Simulation summary

r2SCAN+rVV10, for the best-conducting or the mean polarisation gives Ba3Rh2In2 (Pbcm) (remark: above a zero of ε1 at 4.82 eV that is too damped to count) an energy of the lowest plasmon for the best-conducting or the mean polarisation of 9.59 eV.

r2SCAN+rVV10, for the best-conducting or the mean polarisation predicts that Sc$_{4}$GeS$_{2}$ (Cmcm, orthorhombic) (remark: above a zero of ε1 at 1.82 eV that is too damped to count) has an energy of the lowest plasmon for the best-conducting or the mean polarisation of 17.51 eV.

r2SCAN, for the best-conducting or the mean polarisation gives BaIn$_{2}$Al$_{2}$ (I4/mmm, tetragonal) (remark: above a zero of ε1 at 1.20 eV that is too damped to count) an energy of the lowest plasmon for the best-conducting or the mean polarisation of 11.21 eV.

r2SCAN+rVV10, for the best-conducting or the mean polarisation gives Sc3CuSi2 (Pnma) (remark: above a zero of ε1 at 0.31 eV that is too damped to count) an energy of the lowest plasmon for the best-conducting or the mean polarisation of 15.43 eV.

r2SCAN, for the best-conducting or the mean polarisation predicts that Ac$_{2}$Hg$_{5}$ (Ibam, orthorhombic) has an energy of the lowest plasmon for the best-conducting or the mean polarisation of 8.79 eV.

r2SCAN, for the best-conducting or the mean polarisation predicts that NdNiGe$_{2}$ (Cmcm, orthorhombic) (remark: above a zero of ε1 at 1.96 eV that is too damped to count) has an energy of the lowest plasmon for the best-conducting or the mean polarisation of 15.82 eV.

r2SCAN, for the best-conducting or the mean polarisation gives Ni$_{6}$GaAs (P4/mmm, tetragonal) (wavelength: 1240, thickness: 10) (remark: above a zero of ε1 at 0.25 eV that is too damped to count) an energy of the lowest plasmon for the best-conducting or the mean polarisation of 18.61 eV.

r2SCAN+rVV10, for the best-conducting or the mean polarisation gives SrNbO3 (Pnma) an energy of the lowest plasmon for the best-conducting or the mean polarisation of 2.22 eV.